| compound | system | functional | remark | energy relative to the polar form [meV per 4-atom cell] |
|---|---|---|---|---|
| an SnS-type monolayer of SnS | at -1% biaxial strain, in a form with no polar shift, on the polar form's lattice | HSE06 on r2SCAN+rVV10 geometries | not checked against measurements | 94.06 |